First-principles data

crystal; space group; case; functional; remark; absorption index k at 193 nm
tetragonal SrCaTi2O6; P4/mmm, No. 123; (1+1) SL; DFT-r2SCAN; doubtful: two programs disagree under PBEsol; 0.852
cubic CaTiO3; Pm-3m, No. 221; -; DFT-HSE06; doubtful: two programs disagree under PBEsol; 1.564